DFT results

reconstructed clean C54-TiSi2(001) after adsorption of 5.1 Br per nm², 1.57 nm² cell
functional: r2SCAN+rVV10
remark: a rebuilt layer, which a real surface needn't reach
mean Bader charge of added Br bonded to 1 Ti: -0.52 e
r(Br-Ti), average bond length for added Br atoms bonded to 1 Ti: 2.390 Å

surface formed by adsorbing HF on bare rutile GeO2(110) at an areal density of 0.9 nm⁻², 1.07 nm² cell
functional: r2SCAN+rVV10
remark: sensitive to the slab's thickness
mean Bader charge of added H bonded to 1 O: 0.65 e
r(H-O), average bond length for added H atoms bonded to 1 O: 0.977 Å

H/Mo(100) with 2.5 H atoms nm⁻² adsorbed on the originally clean surface, 0.79 nm² cell
functional: r2SCAN+rVV10
remark: r2SCAN+rVV10's magnetism here may be an artefact
mean Bader charge of added H bonded to 2 Mo: -0.48 e
r(H-Mo), average bond length for added H atoms bonded to 2 Mo: 1.911 Å

HBr-treated Al2O3(1-102) (alpha phase, bare before treatment, 6.6 molecules adsorbed per nm²), 1.22 nm² cell
functional: r2SCAN+rVV10
remark: a rebuilt layer, which a real surface needn't reach
mean Bader charge of added Br bonded to 1 Al: -0.77 e
r(Br-Al), average bond length for added Br atoms bonded to 1 Al: 2.378 Å

initially bare rutile SnO2(110), after replacing 0.8 O per nm² by 2 Br each, 1.29 nm² cell
functional: r2SCAN+rVV10
remark: sensitive to the slab's thickness
mean Bader charge of added Br bonded to 2 Sn: -0.49 e
r(Br-Sn), average bond length for added Br atoms bonded to 2 Sn: 2.661 Å

Br/W(110) with 1.2 Br atoms nm⁻² adsorbed on the originally clean surface, 0.85 nm² cell
functional: r2SCAN+rVV10
mean Bader charge of added Br bonded to 3 W: -0.54 e
r(Br-W), average bond length for added Br atoms bonded to 3 W: 2.684 Å

Ir(111)-O(2×2) at θ_O = 1/4 ML in fcc sites, after 7.9 nm⁻² of F adsorb, 1.02 nm² cell
functional: r2SCAN+rVV10
remark: a rebuilt layer, which a real surface needn't reach
mean Bader charge of added F bonded to 1 Ir: -0.51 e
r(F-Ir), average bond length for added F atoms bonded to 1 Ir: 1.899 Å

a rearranged form of amorphous Ta2O5 with OH, after adsorbing 4.7 HCl per nm², 1.27 nm² cell
functional: r2SCAN+rVV10
remark: a rebuilt layer, which a real surface needn't reach; one patch of a glass that a learned potential made; the starting surface has a lower form
mean Bader charge of added Cl bonded to 1 Ta: -0.63 e
r(Cl-Ta), average bond length for added Cl atoms bonded to 1 Ta: 2.410 Å

Ge(100)-(2×1) surface with every dimer terminated by one H per atom, loaded with 1.6 HCl/nm², 1.28 nm² cell
functional: r2SCAN+rVV10
remark: a rebuilt layer, which a real surface needn't reach
mean Bader charge of added H bonded to 1 Ge: -0.32 e
r(H-Ge), average bond length for added H atoms bonded to 1 Ge: 1.537 Å

fluorinated TiO2 anatase (001) carrying 4.7 atop F per square nanometre, after each of 1.6 O per square nanometre was replaced by 2 F, 1.28 nm² cell
functional: r2SCAN+rVV10
remark: a rebuilt layer, which a real surface needn't reach
mean Bader charge of added F bonded to 2 Ti: -0.71 e
r(F-Ti), average bond length for added F atoms bonded to 2 Ti: 1.996 Å

Si0.5Ge0.5(100)(2×1) with one H on each dimer atom and 3.3 HF per nm² adsorbed onto it, 1.23 nm² cell
functional: r2SCAN+rVV10
remark: a rebuilt layer, which a real surface needn't reach; one random arrangement of the alloy
mean Bader charge of added H bonded to 1 Si: -0.67 e
r(H-Si), average bond length for added H atoms bonded to 1 Si: 1.485 Å

H/Rh(100) with 3.5 H atoms nm⁻² adsorbed on the originally clean surface, 1.15 nm² cell
functional: r2SCAN+rVV10
remark: its electronic state is in doubt
mean Bader charge of added H bonded to 2 Rh: -0.16 e
r(H-Rh), average bond length for added H atoms bonded to 2 Rh: 1.752 Å

rearranged model of NH2- and NH-bearing amorphous Si3N4 with HCl adsorbed at an areal density of 1.7 nm⁻², 1.16 nm² cell
functional: r2SCAN+rVV10
remark: a rebuilt layer, which a real surface needn't reach; one patch of a glass that a learned potential made; the starting surface has a lower form
mean Bader charge of added H bonded to 1 N: 0.39 e